First-principles data

When Er3Ir3Ga8 (space group Immm) is calculated with DFT-r2SCAN, the formation energy is -0.74 eV per atom.
We ran r2SCAN+U on tetragonal ordered Sr₀.₅Ca₀.₅MnO₃ (space group #121) and found that its formation energy is -2.51 eV per atom.